First-principles data

Within HSE, hafnium substituting for silicon in beta-silicon nitride (net spin 0 μB at charge 0 and 1 μB at charge -1) is found to have an offset ΔQ of the potential energy curve minima for charge states 0 and -1 of 2.40 amu^½ Å and a maximum atomic displacement between charge states 0 and -1 of 0.15 Å.
Arsenic substituting for silicon in α-quartz silica (net spin 1 μB at charge 0 and 0 μB at charge -1) was studied in HISS (remark: one charge is never the lowest (negative U)), where its offset ΔQ of the potential energy curve minima for charge states 0 and -1 equals 3.18 amu^½ Å and its maximum atomic displacement between charge states 0 and -1 equals 0.24 Å.
Within HISS, interstitial B in 4H-SiC (space group P63mc) (net spin 0 μB at charge +3 and 1 μB at charge +2, in a metastable form at charge +3) is found to have an offset ΔQ of the potential energy curve minima for charge states +3 and +2 of 0.84 amu^½ Å and a maximum atomic displacement between charge states +3 and +2 of 0.13 Å.
Within HISS, a defect pair of a substitutional selenium impurity and a substitutional antimony impurity in c-silicon (net spin 0 μB at charge +1 and 1 μB at charge 0) (remark: it has rearranged away from the named sites) is found to have an offset ΔQ of the potential energy curve minima for charge states +1 and 0 of 0.86 amu^½ Å and a maximum atomic displacement between charge states +1 and 0 of 0.08 Å.